Computed values

Within DFT-LDA, ordered WSe₀.₅Te₁.₅ in No. 156 is found to have a computed band gap Eg of 0.55 eV.
Within HSEsol, IrSbS in Pca21 is found to have a computed band gap Eg of 1.75 eV.
rhombohedral F₃Ga was studied in DFT-LDA, where its computed band gap Eg equals 4.86 eV. In experiments on F3Ga (R-3c), the band gap is 9.6 eV (rhombohedral).
Within DFT (PBE), O₅SnW in No. 31 (under uniaxial strain of -1.2% in the [001] direction) is found to have a computed band gap Eg of 0.69 eV.